[r²SCAN on HSE06 geometries] monoclinic HfO2 (space group P21/c, #14), S–S complex (S_O–S_O), charge -1, spin 1/2, on the O site with 3 Hf at a mean 2.08 Å and the O site with 3 Hf at a mean 2.08 Å, about C1 symmetry, nucleus: O with 4 Hf at 2.11 to 2.26 Å, 2.11 Å from the atom with the most spin: ¹⁷O quadrupole coupling constant = 0.49 MHz, ∫(ρ↑ − ρ↓) dV over the atom's Voronoi cell = 0.079 electrons